DFT results

At the PET-OMAD-S+D3(BJ) (machine-learned potential) level, monoclinic Cu2In2S3Se [C2] shows a shear modulus (Hill average) of 21.00 GPa, a Young's modulus (Hill average) of 57.68 GPa, a Poisson's ratio (Hill average) of 0.373, a longitudinal speed of sound in a polycrystal of 4.429 km/s, a transverse speed of sound in a polycrystal of 1.992 km/s and an elastic Debye temperature of 243.0 K.
According to EAM (force field), FeCo6Pt [P4/mmm] has a shear modulus (Hill average) of 50.36 GPa, a Young's modulus (Hill average) of 137.9 GPa, an elastic constant C11 of 216.7 GPa, an elastic constant C12 of 151.1 GPa, an elastic constant C13 of 165.2 GPa and an elastic constant C33 of 185.4 GPa.
At the EAM (force field) level, tetragonal FeCoPt2 [I-4m2] shows a shear modulus (Hill average) of 57.96 GPa, a Young's modulus (Hill average) of 160.4 GPa, an elastic constant C11 of 284.6 GPa, an elastic constant C12 of 210.7 GPa, an elastic constant C13 of 210.7 GPa and an elastic constant C33 of 247.3 GPa.
According to EAM (force field), cubic Au3Cu [Pm-3m] has a shear modulus (Hill average) of 37.80 GPa, a Young's modulus (Hill average) of 105.0 GPa, an elastic constant C11 of 185.5 GPa, an elastic constant C12 of 143.3 GPa, an elastic constant C44 of 55.83 GPa and a Poisson's ratio (Hill average) of 0.389.